Er8Os5Ag3 in Pm-3m by DFT-r2SCAN (remark: 4f moments left out) => net spin moment 0.00 μB/atom
hexagonal SrCuGe in P6_3/mmc by DFT-r2SCAN => net spin moment 0.00 μB/atom
monoclinic GeSi3H2Br2 in Pm by r²SCAN+rVV10 => net spin moment 0.00 μB/atom
triclinic LiCaLaWO6 in P-1 by DFT-r2SCAN => net spin moment 0.00 μB/atom
triclinic KBa7V4O16TeI in P1 by DFT-r2SCAN => net spin moment 0.00 μB/atom
Mg2Pd9Be7 in Cmmm by DFT-r2SCAN => net spin moment 0.00 μB/atom
cubic HgPb3 in Pm-3m by DFT-r2SCAN => net spin moment 0.00 μB/atom
trigonal Ti2SnO6 in P-31m by DFT-HSE06 => net spin moment 0.00 μB/atom
Nb2Mo2O11 in Imm2 by r²SCAN+rVV10 => net spin moment 0.00 μB/atom
monoclinic Li2Al2Te3Se in C2 by HSE06+D3 => net spin moment 0.00 μB/atom
orthorhombic Ba2Si (dibarium silicide) in Pnma by DFT-PBEsol => net spin moment 0.00 μB/atom
triclinic SnTa2O6 in P-1 by DFT-r2SCAN => net spin moment 0.00 μB/atom